First-principles data

We ran r2SCAN+D4 on ordered In0.25Ga0.5Al0.25As0.75P0.25 (space group Cm, #8) (remark: doubtful: it includes the strain energy of another functional's geometry) and found that its excess enthalpy over a mechanical mixture of P-42m InGa2AlP4 and P-42m InGa2AlAs4 is 5.017 meV/atom.